DFT results

* c-In2O3, Er-for-In substitution, 1 × 10²⁰ cm⁻³ defects in the +2 charge state on C2 indium sites, excluding phonon scattering by free carriers: r²SCAN + T-matrix and Boltzmann transport (remark: this method missed its lab check on dopants that give free carriers; the defect's scattering is probably a little low) κL at 200 K 16.6 W/m·K, κL at 400 K 8.25 W/m·K, κL at 600 K 5.73 W/m·K
* NbN (P-6m2), dissolved Bi, rich limits set by the pure elements or spontaneous vacancies, ignoring other compounds: DFT-r2SCAN (remark: this method missed its lab check; this route is in doubt) equilibrium activation energy Q for diffusion via N vacancies in the Nb-rich limit, measured from its lowest-energy site 8.83 eV, Q (V_N mechanism, equilibrium, N-rich, from the most stable site) 16.80 eV
* single Pt adatom at a triangular-microfacet step edge (B step) on the (0001) face of Os: RPBE (remark: the same calculation in r2SCAN+rVV10 missed its lab check on metal adatoms) energy change on adsorbing a free atom at the step's foot (negative if bound) -5.359 eV
* a shorted capacitor of tetragonal (P4mm) PbZr0.5Ti0.5O3 (001) between Cr(001) electrodes, 17 cation planes thick, ending in (Zr,Ti)O2, ordered alloy, bcc Cr strained to fit the film, abrupt single-domain model: PBEsol with a finer k-mesh on r²SCAN+rVV10 geometries (remark: the same calculation in HSE06 missed its lab check; carriers spilled into the film in r2SCAN+rVV10, so barriers and fields reflect a pinned band edge, not the interface) Schottky barrier for electrons ΦBn (P away from the contact) 0.49 eV, electron injection barrier at the electrode to which the polarization points -0.03 eV, hole Schottky barrier height with polarization pointing away from the interface 1.92 eV, hole SBH at the interface on the head side of the polarization vector 2.44 eV
* pre-reactive complex for the protonolysis reaction Ti(NH2)2F2 + NH3 → Ti(NH2)3F + HF in the gas phase, spin multiplicity 1: PW6B95-D3(BJ)//ωB97X-D3(BJ) (remark: not checked against measurements) ΔH(298 K) relative to separated reactants -48.2 kJ/mol
* alpha-quartz SiO2, S-for-O substitution: DD-RSH-CAM (remark: a charge may not be stable; the carriers may be the host's own; a further charge may be stable) most positive stable charge state 4 e
* single Ni adatom at a triangular-microfacet step edge (B step) on the (0001) face of Ru: transition-state theory on RPBE with PBEsol's prefactor (remark: the same calculation in r2SCAN+rVV10 missed its lab check on barriers) Γ_edge per path for hops along the step foot at 25 °C 29000 s⁻¹, Γ_edge per path for hops along the step foot at 100 °C 1e+06 s⁻¹, Γ_edge per path for hops along the step foot at 250 °C 6.1e+07 s⁻¹, Γ_edge per path for hops along the step foot at 400 °C 5.8e+08 s⁻¹
* monoclinic ZrO2 (P21/c), Ca on Zr's site, charge -1, spin 1/2, about C1 symmetry, nucleus: Ca with 7 O at 2.21 to 2.42 Å, part of the defect, 2.28 Å from the atom with the most spin: DD-PBE0 on HSE06 geometries (remark: this charge is never the stable one) quadrupole coupling constant e²qQ/h of ⁴³Ca -1.55 MHz, net unpaired spin inside the atomic Voronoi polyhedron -0.003 electrons
* amorphous Si2N2O with 1.7 NH2, 3.4 OH and 3.4 NH per nm², Hf atom (bonded to 4 Cl, and to 2 N of the surface) of intact adsorbed HfCl4, coverage 0.85 per nm²: HSE06 ΔSCF on r²SCAN+rVV10 geometries (remark: not checked against measurements; one small patch, and a learned potential made the glass; the surface is metastable, as it has a lower form; less sure for a transition metal in a compound) XPS chemical shift of Hf 4f7/2 vs. Hf bonded to 4 Cl in HfCl4(g) -2.02 eV
* InAlP2 (P-4m2) with Be on 12.5% of the Al sites (1.4×10²¹ cm⁻³), ordered alloy, periodic array of neutral dopants, at the undoped r2SCAN lattice, no spin-orbit coupling: LAK on r²SCAN geometries (remark: the same calculation in HSE06 missed its lab check) hole optical mass 0.728 m₀, bare plasma frequency ωp 1.61 eV
* a bilayer of PtSSe (Se-Pt-S from the bottom) on PtSe2 in AbC CbA stacking, sites lettered from the bottom, anions in capitals, strained to a common lattice: optB86b-vdW (remark: not checked against measurements) ΔV (top vacuum − bottom vacuum) -708.3 mV
* a-In–Ga–Zn–O with cation ratio In:Ga:Zn = 2:1:3, O atom (bonded to 2 In and 2 Zn; 3.59 Å from the defect) at an O vacancy (charge 0; the missing O was bonded to 3 In and 1 Zn; nearest metals In at 2.2 Å, In at 2.3 Å, Zn at 2.4 Å, Zn at 3.2 Å and Zn at 3.2 Å): HSE06 on r²SCAN geometries (remark: such values missed their lab check; a learned potential made the glass; it may ionize in a larger cell; includes a lasting rearrangement of the glass; the sign means little, as η is near 1) ¹⁷O NMR quadrupolar coupling parameter C_Q 3.42 MHz
* N_O defect near the interface between amorphous SiO2 and the amorphous InGaZnO4 beneath it, a-InGaZnO4 side of interface 1, d = 3.0 Å: TASK (remark: one site in one model; a metastable level in HSE06; includes a wider rearrangement of the stack; its depth differs with its charge; the same calculation in HSE06 missed its lab check) Fermi level above the amorphous InGaZnO4 VBM at which charge states +1 and 0 have equal formation energy 1.26 eV
* bulk CaO (Fm-3m), etch reaction CaO(s) + 2 HCOOH(g) → Ca(HCOO)2(g) + H2O(g): HSE06-D3(BJ)//r²SCAN+rVV10 (remark: only r2SCAN+rVV10 has a lab check's verdict) overall energy of reaction per atom etched 0.78 eV
* α-Al2O3, Te-for-O substitution, overall spin moment 1 μB when the defect charge is -1, 0 μB when it is -2: DFT-HSE06 (remark: one charge is never the lowest (negative U); such values missed their lab check) relaxation energy in charge state -1, from the equilibrium geometry of charge state -2 1.84 eV, Huang–Rhys factor for lattice relaxation after the charge-state change -2 → -1, evaluated in charge state -1 28, energy of the effective phonon mode at charge -1, 1D configuration coordinate for the -1/-2 transition 60 meV, energy of the effective phonon mode at charge -2, 1D configuration coordinate for the -1/-2 transition 63 meV, FWHM at 0 K of the luminescence from hole capture by a centre of charge -2 0.86 eV
* the reaction CCHCHCC* → CCHCHC* + C* on Rh(100): RPBE//rev-vdW-DF2 (remark: not checked against measurements) energy of reaction with all species adsorbed separately -0.89 eV
* amorphous oxide of In and Ga in the atomic ratio 2:1, In atom (bonded to 6 O; 3.93 Å from the defect) at an O vacancy (charge +2; the missing O was bonded to 2 In and 1 Ga; nearest metals Ga at 2.0 Å, In at 2.2 Å, In at 2.6 Å, In at 3.0 Å and Ga at 3.4 Å): LAK on r²SCAN geometries (remark: such values missed their lab check, which had only other elements; a learned potential made the glass) QCC C_Q for In-115 -140 MHz
* β-Si3N4(10-10) with 4.5 NH2/nm² and 4.5 NH/nm², band of the N-H stretch of hydrogen-bonded NH bonded to two Si (one mode per cell) at the reacting site after the step N-H* + SiMe3(NMe2) → N-SiMe3* + HNMe2, A_cell = 1.3 nm²: r²SCAN+rVV10 (remark: such values missed their lab check in r2SCAN+rVV10; the product may have lower forms; rough for a hydrogen-bonded group) Morse-corrected vibrational frequency 3180 cm^-1
* Ge on Hf's site near the interface of monoclinic HfO2(001) on amorphous SiO2, distance from interface 2 into m-HfO2: 0.5 Å, site bonded to 7 oxygen atoms: DFT-HSE06 (remark: one site in one model; a metastable level; includes a wider rearrangement of the stack; involves a charge at which the stack's own anions bond to each other; this method missed its lab check) ε(+2/+1) − E_VBM (monoclinic HfO2) 1.78 eV, (+2/+1) trap depth below the conduction band of monoclinic HfO2 (EC − ET) 3.90 eV, Fermi level above the amorphous SiO2 VBM at which charge states +2 and +1 have equal formation energy 2.40 eV, separation between the amorphous SiO2 conduction-band edge and the +2/+1 trap level, EC − Et 5.08 eV
* ferroelectric orthorhombic HfO2, interstitial O, N↑ − N↓ equivalent to 0 μB at q = +2 and 1 μB at q = +1, higher-lying local minimum at q = +1: HISS (remark: one charge is never the lowest (negative U)) mass-weighted displacement ΔQ between charge states +2 and +1 3.90 amu^½ Å, largest shift in atomic position between the relaxed +2 and +1 charge states 0.36 Å
* amorphous oxide of In and Zn in the atomic ratio 2:1, O atom (bonded to 3 In and 1 Zn; 3.87 Å from the defect) at an O vacancy holding one H (charge -1; as H on metal; the missing O was bonded to 4 In; nearest metals In at 2.0 Å, In at 2.2 Å, In at 2.3 Å, In at 2.6 Å and Zn at 3.5 Å): DFT-r2SCAN (remark: such values missed their lab check; a learned potential made the glass; it may ionize in a larger cell; metals trap two of the electrons, and in HSE06 such forms are almost never as stable as charge +1; the sign means little, as η is near 1) ¹⁷O NMR quadrupolar coupling parameter C_Q -3.14 MHz, electric field gradient asymmetry parameter 0.94
* clean AlN(10-10) surface with an adsorbed Fe_5 cluster, most stable isomer not lying flat on the surface: r²SCAN+rVV10 closest Fe···Fe contact within the cluster 2.32 Å, min. distance to a surface nitrogen atom 1.89 Å, sum of the Bader charges of the cluster atoms 0.49 e, net Hirshfeld spin moment of the cluster 14.7 Bohr magnetons, E_adh, frozen free-cluster reference (positive = bound) 8.13 eV
* amorphous In-Ga-Zn oxide (In:Ga:Zn = 1:3:6), Zn atom (bonded to 4 O at 1.92 to 2.11 Å) (the lower in coupling of 2 such), defect-free, quenched sample 7: r²SCAN with semicore states (remark: such values missed their lab check; a learned potential made the glass) ⁶⁷Zn NMR quadrupolar coupling parameter C_Q 29.2 MHz
* wurtzite GaN co-doped with Li (8.33% of cation sites) and P (8.33% of cation sites), zero stress, single Ga40Li4P4N48 SQS, lowest-energy unconstrained switching path found, 48 f.u. reversed: DFT (LDA) (remark: not checked against measurements) polarization reversal barrier 78.1 meV per formula unit